Computed values

AuCdCsSe2 (space group C2/m), neutral selenium monovacancy, 30-atom cell, from the pure elements by PET-MAD-S 1.6 (machine-learned potential) → E_form 2.0 eV
C6Nb2Ta3Ti (space group P-1), neutral carbon monovacancy (next to 2 Nb, 3 Ta and 1 Ti), 24-atom cell, from the pure elements by PET-OMat-S (machine-learned potential) → E_form 0.3 eV
Mg11NiSr (space group P-1), neutral nickel self-interstitial, 26-atom cell, from the pure elements by vdW-DF2 → E_form -0.3 eV
AgBeO4V (space group I-4), neutral beryllium self-interstitial, 35-atom cell, from the pure elements by DFT (r2SCAN) → E_form -0.6 eV
Cu3SbTe4 (space group I-42m), neutral antisite copper on the antimony sublattice, 40-atom cell, from the pure elements by DFT (r2SCAN) → E_form 0.2 eV
CuGaHf4 (space group P4/mcc), neutral copper monovacancy, 24-atom cell, from the pure elements by DFT (r2SCAN) → E_form 1.4 eV
Cd3S4Se3Zn4 (space group R3m), neutral oxygen interstitial, 42-atom cell, from the pure elements by vdW-DF2 (remark: doubtful: it includes the strain energy of another functional's geometry) → E_form 0.1 eV
N2ScY (space group C2/m), neutral scandium self-interstitial, 32-atom cell, from the pure elements by LAK (remark: doubtful: it includes the strain energy of another functional's geometry) → E_form 6.9 eV
FrRb2TaTe4 (space group I-42m), neutral rubidium monovacancy, 32-atom cell, from the pure elements by r2SCAN+D3(BJ)-ATM → E_form 3.2 eV
AuPd2Zn3 (space group P4/mmm), neutral antisite gold on the palladium sublattice, 24-atom cell, from the pure elements by DFT (r2SCAN) → E_form 0.8 eV
HfCoSi (space group P4/nmm), neutral Si-on-Co antisite, 24-atom cell, from the pure elements by DFT (PBEsol) → E_form 0.7 eV
S2SnTe2Zr (space group P-3m1), neutral hydrogen interstitial, 24-atom cell, from the pure elements by PET-OMat-S (machine-learned potential) (remark: doubtful: it includes the strain energy of another functional's geometry) → E_form 0.5 eV
P3Sc4Te (space group P6_3/mmc), neutral phosphorus monovacancy (site 1 of 2), 48-atom cell, from the pure elements by hybrid DFT (HSE06) (remark: doubtful: it includes the strain energy of another functional's geometry) → E_form 3.7 eV
Cu3O4Sr (space group Pm-3n), neutral fluorine interstitial, 32-atom cell, from the pure elements by TM (remark: doubtful: it includes the strain energy of another functional's geometry) → E_form -0.6 eV
C5NbSi3W (space group P3m1), neutral niobium monovacancy, 40-atom cell, from the pure elements by DFT (r2SCAN) → E_form 3.6 eV
NiRh7 (space group Fm-3m), neutral rhodium monovacancy (next to 2 Ni and 10 Rh), 32-atom cell, Ni-rich by hybrid DFT (HSE06) (remark: doubtful: it includes the strain energy of another functional's geometry) → E_form 1.7 eV
AuAgSb (space group F-43m), neutral C interstitial, 24-atom cell, from the pure elements by hybrid DFT (HSE06) (remark: doubtful: it includes the strain energy of another functional's geometry) → E_form 5.8 eV
CdPbSe4Sn2 (space group P2/m), neutral antisite cadmium on the tin sublattice (site 2 of 2), 32-atom cell, from the pure elements by BEEF-vdW (remark: doubtful: it includes the strain energy of another functional's geometry) → E_form -0.2 eV
EuFe4Sb12 (space group Im-3), neutral Fe-on-Sb antisite, 34-atom cell, from the pure elements by DFT (PBEsol) (remark: not the ground state; doubtful) → E_form 2.3 eV
Bi2Pd3S2 (space group I2_13), neutral antisite sulfur on the palladium sublattice, 28-atom cell, from the pure elements by DFT (LDA) (remark: doubtful: it includes the strain energy of another functional's geometry) → E_form 1.3 eV
Br6GePb2 (space group P-31m), neutral argon interstitial, 27-atom cell, from the pure elements by r2SCAN+rVV10+SOC → E_form 0.9 eV
La3SeS2 (space group P-3m1), neutral La interstitial, 24-atom cell, from the pure elements by TM (remark: doubtful: it includes the strain energy of another functional's geometry) → E_form 4.6 eV
Ga3MgSn4Sr2 (space group P-4m2), neutral antisite magnesium on the strontium sublattice, 30-atom cell, from the pure elements by MACE-MPA-0 (machine-learned potential) (remark: doubtful: it relaxed to a cell whose proportions differ from the given one's by over 8%) → E_form 2.1 eV
ZrCoPt2 (space group I4/mmm), neutral Zr-on-Pt antisite, 36-atom cell, from the pure elements by r2SCAN+rVV10 (remark: doubtful: it includes the strain energy of another functional's geometry) → E_form 1.5 eV